{"compound": "TaMoAu2", "space_group": "Cmmm", "system": "cell parameters taken from TaMoIr2", "method": "MS-B86bl", "density of states within about 0.2 eV of the Fermi level [states/eV per atom]": 0.867, "mean Fermi velocity [10⁵ m/s]": 3.766}